Calculated properties

With RPBE//r²SCAN+rVV10, we obtain for the etch step (*N)2SiF2 + HF(g) + NH3(g) → (*N)SiF3 + *NH + NH3(g) (HF breaking the Si-N back bond, with NH3 as the proton's relay; once the site has reacted with 1 HF) on a-Si<sub>3</sub>N<sub>4</sub> surface model with 4.3 NH<sub>2</sub> sites and 4.3 NH sites per nm² (Si center, neighbors before reaction F (1.59 Å), F (1.61 Å), N (1.73 Å) and N (1.75 Å), scission of the 1.75 Å bond, 1.16 nm² cell) (remark: not checked against measurements; a proton is already shared or passed in the adsorbed state; one patch of a glass that a learned potential made; one site of one small amorphous model; the surface is metastable, as it has a lower form) a pre-reaction coadsorption energy of the two molecules (negative values indicate binding) of -0.50 eV.
Calculations on the etch step (*Ge)(*GeH)2Ge(OH) + H2O(g) + NH3(g) → (*GeH)2Ge(OH)2 + *GeH + NH3(g) (H2O breaking the Ge-Ge back bond, with NH3 as the proton's relay) on H-Ge(110) surface with each top Ge atom singly terminated (simulation cell of 1.36 nm²) with r²SCAN+rVV10 (remark: not checked against measurements) yield a pre-reaction coadsorption energy of the two molecules (negative values indicate binding) of -0.90 eV, a ΔE<sub>rxn</sub> with reactants and products at infinite separation of 0.30 eV, an adsorbed product complex energy with respect to the isolated reactants of 0.12 eV and a desorption energy E<sub>des</sub> of the volatile product of 0.18 eV.
Calculations on the etch step (*O)SiF3 + HCl(g) + NH3(g) → *OH + NH3(g) + SiClF3(g) (HCl breaking the last Si-O back bond, with NH3 as the proton's relay; once the site has reacted with 2 HF) on α-cristobalite SiO<sub>2</sub>(101) at a single-silanol coverage of 4.9 groups/nm² (simulation cell of 1.63 nm²) with HSE06-D3(BJ)//r²SCAN+rVV10 with a ωB97M-V cluster correction (remark: not checked against measurements; a proton is already shared or passed in the adsorbed state) yield a pre-reaction coadsorption energy of the two molecules (negative values indicate binding) of -1.87 eV.